First-principles data

- aqueous species Fe(C5H7O2)2(H2O)2⁺, octahedral, sextet, ligand bound by 4 carbonyl O; ligand, in any protonation state: acetylacetonate: B3LYP-D4/C-PCM with 12 explicit outer waters mean bond length from Fe to the ligand's carbonyl O 1.998 Å, mean bond length from Fe to water 2.099 Å, number of hydrogen bonds donated to the outer waters 4, number of hydrogen bonds accepted from the outer waters 4